{"formula": "HgSnSTe", "sg": "P4/mmm", "case": "at 1.5 GPa", "xc": "DFT (PBE)", "N(E) within ~0.2 eV of EF [states/eV per atom]": 0.385, "avg. Fermi velocity vF [10⁵ m/s]": 6.773}
{"formula": "C15 TaV₂", "case": "under biaxial strain of +3.6% in the (001) plane", "xc": "PW91", "N(E) within ~0.2 eV of EF [states/eV per atom]": 1.209, "energy relative to the unstrained structure [meV per atom]": 25.31, "mean in-plane stress σ∥ (positive = tensile) [GPa]": 7.653}
{"formula": "CaZn₂Sb₂", "sg": "P3̄m1", "case": "at p = 1.5 GPa", "xc": "DFT (PBE)", "N(E) within ~0.2 eV of EF [states/eV per atom]": 0.041}
{"formula": "ZrNiSi₂", "sg": "Pmn2₁", "xc": "DFT (LDA)", "N(E) within ~0.2 eV of EF [states/eV per atom]": 0.304}
{"formula": "PdBr2", "case": "sheet, on the lattice of NiBr2", "xc": "DFT (r2SCAN)", "N(E) within ~0.2 eV of EF [states/eV per atom]": 1.960}
{"formula": "NaFeAs", "sg": "P4/nmm", "xc": "DFT (LDA)", "remark": "doubtful", "N(E) within ~0.2 eV of EF [states/eV per atom]": 0.507}
{"formula": "Ag₂I₃", "sg": "R3̄c", "xc": "DFT (PBEsol)", "N(E) within ~0.2 eV of EF [states/eV per atom]": 1.008, "elastic constant C11 [GPa]": 40.15, "elastic constant C12 [GPa]": 39.94, "elastic constant C13 [GPa]": 33.78, "elastic constant C33 [GPa]": 41.46, "elastic constant C44 [GPa]": -1.48}
{"formula": "WMoSi₄", "sg": "C2/m", "case": "uniaxial strain ∥ [001]: -3%", "xc": "DFT (LDA)", "N(E) within ~0.2 eV of EF [states/eV per atom]": 0.106}
{"formula": "SbGaSe₂Te", "case": "nanosheet", "xc": "r²SCAN+D3(BJ)", "N(E) within ~0.2 eV of EF [states/eV per atom]": 0.282}
{"formula": "TaNb₃N₄", "sg": "P3m1", "case": "at p = 3 GPa", "xc": "DFT (LDA)", "N(E) within ~0.2 eV of EF [states/eV per atom]": 0.541}
{"formula": "β1-NiZn", "case": "under biaxial strain of +1% in the (001) plane", "xc": "DFT (PBEsol)", "N(E) within ~0.2 eV of EF [states/eV per atom]": 0.358, "avg. Fermi velocity vF [10⁵ m/s]": 6.362, "energy relative to the unstrained structure [meV per atom]": 0.457, "mean in-plane stress σ∥ (positive = tensile) [GPa]": 0.981}
{"formula": "WReS4", "sg": "P-6m2", "case": "at 1.5 GPa", "xc": "DFT (LDA)", "N(E) within ~0.2 eV of EF [states/eV per atom]": 0.577}